interstitial Cl in amorphous InGaZnO4 of low density (4.75 g/cm³), at a site where it rests at charge -1 as a chloride ion, with Cl bonded to Zn at 2.31 Å, Zn at 2.41 Å, Fermi level at the conduction band minimum, against ½Cl2; DD-PBE0 (remark: a learned potential made the glass; not checked against measurements; one site in one model); formation energy in charge state -1: -2.78 eV
CH3C(CH3)N surface species on a Ni2Al3(10-11) slab with aluminum termination; optB88-vdW//rev-vdW-DF2 (remark: the same calculation in rev-vdW-DF2 missed its lab check); reaction energy to form it from the gases CH4, NH3 and H2: 1.01 eV
SiH3/Si-terminated Mo3Si(110) with an O precoverage of 5.9 nm⁻², 1.35 nm² cell; rev-vdW-DF2 (remark: this method missed its lab check on clean surfaces); formation energy referenced to gas-phase SiH4 and H2: -1.09 eV; adsorption energy penalty vs. the clean surface (positive = weaker binding): 0.09 eV
adsorbed SiH2I on iPr-dad-precovered (0.6 nm⁻²) Ni/Si-terminated NiSi(111), 1.54 nm² cell, iPr-dad: 1,4-diisopropyl-1,4-diazabutadiene; rev-vdW-DF2 (remark: this method missed its lab check on clean surfaces); reaction energy to form it from the gases SiH4, HI and H2: -1.91 eV
SiH3 adsorbed on the (110) face of molybdenum with an existing adlayer of 2.3 acac/nm², 1.75 nm² cell, acac: acetylacetonate; rev-vdW-DF2 (remark: this method missed its lab check on clean surfaces; the layer has a lower arrangement that the search missed); formation energy referenced to gas-phase SiH4 and H2: -1.92 eV
N_O near the a-Al2O3/a-InGa3Zn2O8 interface, 0.2 Å into the amorphous InGa3Zn2O8 from interface 1, at a site bonded to 1 Al + 1 Ga + 1 Zn, Fermi level at the VBM of amorphous InGa3Zn2O8, against N2 molecules and O2 molecules; r²SCAN (remark: one site in one model; includes a wider rearrangement of the stack; not converged with the cell's size; not checked against measurements); defect formation energy in charge state +4: 0.77 eV; defect formation energy in charge state +2: 2.25 eV
hydrogen adatom on Si-terminated WSi2(112) (tetragonal) bearing 6.4 preadsorbed CH groups per square nanometre, 1.24 nm² cell; rev-vdW-DF2 (remark: this method missed its lab check on clean surfaces; the surface itself rearranges); ΔE_f (vs. H2(g)): -0.47 eV; adsorption energy penalty vs. the clean surface (positive = weaker binding): 0.10 eV
carbon interstitial (C_i) in the vicinity of the Al2O3–4H-SiC(0001) interface, 2.8 Å into the amorphous Al2O3 from interface 1, the Si face, (0001), of 4H-SiC against Al2O3, bonded to 1 Al + 2 O at charge +2, bonded to 2 Al + 1 H + 1 O at charge -2, Fermi level at the VBM of 4H-SiC, against graphite; HISS (remark: one site in one model; its depth differs with its charge; not checked against measurements); defect formation energy in charge state +2: 1.35 eV